Formula, Symmetry, System, Theory, Remark, Result
(001)-oriented AsCrPd surface, Pnma, 11.3 Å film, PBEsol, -, net magnetic moment μ 1.03 μB/atom
Hf3Ti2VN6, P3m1, -, optB88-vdW, -, DOS near EF (about ±0.4 eV) 0.453 states/eV per atom
CdSTe₃Zn₃, Pm, -, DSH, -, calculated largest energy gap near the Fermi level 2.105 eV; calculated HOMO-LUMO gap 2.105 eV
PdAuIn2, P4/mmm, "(110) surface, 7.0 Å film", r2SCAN, "doubtful: the k-mesh, or the interpolation on it, may be too coarse", DOS near EF (about ±0.2 eV) 0.363 states/eV per atom
GeS₂Se₂Sn, P2₁/m, -, rev-vdW-DF2, doubtful: it includes the strain energy of another functional's geometry, formation enthalpy -0.26 eV atom⁻¹
(100)-oriented AsLi₂S₄Tl surface, I-42m, 13.2 Å film, r2SCAN, -, surface energy per unit area 0.29 J m-2
C₂Hf₄Si, P2₁/m, -, r2SCAN, -, cell parameter a 3.373 Å; lattice parameter b 11.53 Å; cell parameter along the c axis 5.801 Å
Co6GaAl5, Cmmm, -, MACE-MPA-0 (machine-learned potential), -, atomic volume 11.6 Å³/atom